Calculations on As at the O position in monoclinic hafnium(IV) oxide (O site, CN = 4 (Hf), d_avg = 2.20 Å, M = 1 μB (q = +4), 0 μB (q = +3)) with HISS (remark: it has rearranged away from the named sites; one charge is never the lowest (negative U); an unsure charge correction; the host also self-traps holes; such values missed their lab check) yield a vertical emission energy for radiative capture of a hole by the defect in charge state +3 of 1.00 eV and a vertical absorption energy for exciting a valence band electron to the defect at charge +4 of 2.97 eV.